Calculated properties

compound & case & theory & remark & C_Q(¹⁷O) [MHz] & electric field gradient asymmetry parameter \\
\hline
low-density a-InGaZnO4 model with ρ = 4.75 g·cm⁻³ & O atom (of a hydroxyl; neighbours Ga at 1.87 Å (which has 4 O), In at 2.19 Å (6 O), In at 2.60 Å (5 O); H at 0.993 Å; 0.99 Å from the defect) at interstitial H (charge +1; as a hydroxyl; nearest metals Ga at 2.3 Å, Ga at 2.6 Å, In at 2.7 Å, Ga at 2.9 Å and Ga at 3.1 Å) & LAK on r2SCAN geometries & such values missed their lab check; a learned potential made the glass; includes a lasting rearrangement of the glass & -5.10 & 0.67 \\